First-principles data

We ran LAK on r2SCAN geometries on an O atom (bonded to 1 In, 2 Ga and 1 Zn; to 1 In and 2 Ga without the defect; 2.77 Å from the defect) at an O vacancy holding two H (charge +2; as one H on metal and a hydroxyl; the missing O was bonded to 2 In, 1 Ga and 1 Zn; nearest metals Zn at 2.0 Å, Ga at 2.1 Å, In at 2.6 Å, In at 2.7 Å and Ga at 3.3 Å) in low-density amorphous InGaZnO4 (4.75 g/cm³) (remark: such values missed their lab check; a learned potential made the glass) and found that its ¹⁷O NMR quadrupolar coupling parameter C_Q is 3.18 MHz. We ran r2SCAN with semicore states on an O atom (bonded to 3 Ga at 1.88 to 1.91 Å) in amorphous Ga2O3 (a-Ga2O3) (defect-free, quenched sample 2) (remark: such values missed their lab check; a learned potential made the glass) and found that its ¹⁷O NMR quadrupolar coupling parameter C_Q is 4.93 MHz. When an O atom (bonded to 3 In and 1 Ga; 3.55 Å from the defect) at an O vacancy (charge +2; the missing O was bonded to 2 In and 1 Zn; nearest metals Zn at 2.0 Å, In at 2.4 Å, In at 2.6 Å, In at 3.1 Å and Zn at 3.1 Å) in In-Ga-Zn oxide (amorphous, 4:2:3 metal atomic ratio) is calculated with LAK on r2SCAN geometries (remark: such values missed their lab check; a learned potential made the glass; the sign means little, as η is near 1), the ¹⁷O NMR quadrupolar coupling parameter C_Q is -1.54 MHz. We ran HSE06 on r2SCAN geometries on an O atom (bonded to 2 Ga and 2 Zn; 2.62 Å from the defect) at an O vacancy holding one H (charge +1; as H on metal; the missing O was bonded to 2 Ga and 1 Zn; nearest metals Ga at 1.9 Å, Zn at 1.9 Å, Ga at 2.4 Å, Ga at 2.4 Å and Ga at 3.4 Å) in In-Ga-Zn oxide (amorphous, 2:1:1 metal atomic ratio) (remark: such values missed their lab check; a learned potential made the glass; the sign means little, as η is near 1) and found that its ¹⁷O NMR quadrupolar coupling parameter C_Q is 2.63 MHz. When an O atom (bonded to 2 Ga and 1 Zn; 3.98 Å from the defect) at interstitial H (charge -1; as a hydroxyl; nearest metals Zn at 2.3 Å, Ga at 2.4 Å, Ga at 2.4 Å, In at 2.8 Å and In at 3.2 Å) in In-Ga-Zn oxide (amorphous, 1:3:2 metal atomic ratio) is calculated with LAK on r2SCAN geometries (remark: such values missed their lab check; a learned potential made the glass; metals trap two of the electrons, and in HSE06 such forms are almost never as stable as charge +1; includes a lasting rearrangement of the glass), the ¹⁷O NMR quadrupolar coupling parameter C_Q is 5.06 MHz. We ran LAK on r2SCAN geometries on an O atom (bonded to 4 In; 3.62 Å from the defect) at an O vacancy holding one H (charge -1; as H on metal; the missing O was bonded to 3 In and 1 Zn; nearest metals In at 1.7 Å, Zn at 2.1 Å, In at 2.5 Å, In at 2.6 Å and In at 3.4 Å) in In-Ga-Zn oxide (amorphous, 5:1:3 metal atomic ratio) (remark: such values missed their lab check; a learned potential made the glass; it may ionize in a larger cell; metals trap two of the electrons, and in HSE06 such forms are almost never as stable as charge +1) and found that its ¹⁷O NMR quadrupolar coupling parameter C_Q is 1.11 MHz. When an O atom (bonded to 1 In and 3 Zn; 3.20 Å from the defect) at an O vacancy (charge 0; the missing O was bonded to 2 In and 2 Zn; nearest metals Zn at 1.6 Å, Zn at 1.8 Å, In at 1.9 Å, In at 2.8 Å and Zn at 2.9 Å) in amorphous In-Zn oxide (In:Zn = 1:3) is calculated with LAK on r2SCAN geometries (remark: such values missed their lab check; a learned potential made the glass), the ¹⁷O NMR quadrupolar coupling parameter C_Q is -1.85 MHz. We ran DFT (r2SCAN) on an O atom (bonded to 2 In, 1 Ga and 1 Zn at 1.87 to 2.51 Å) in In-Ga-Zn oxide (amorphous, 2:1:2 metal atomic ratio) (defect-free, quenched sample 2) (remark: such values missed their lab check; a learned potential made the glass) and found that its ¹⁷O NMR quadrupolar coupling parameter C_Q is -1.97 MHz and its EFG asymmetry parameter η is 0.41. When an O atom (bonded to 3 In; to 4 In without the defect; 3.47 Å from the defect) at an O vacancy (charge 0; the missing O was bonded to 3 In and 1 Zn; nearest metals In at 2.0 Å, In at 2.4 Å, Zn at 2.6 Å, In at 2.8 Å and Zn at 3.4 Å) in amorphous oxide of In and Zn in the atomic ratio 1:1 is calculated with LAK on r2SCAN geometries (remark: such values missed their lab check; a learned potential made the glass), the ¹⁷O NMR quadrupolar coupling parameter C_Q is 4.59 MHz.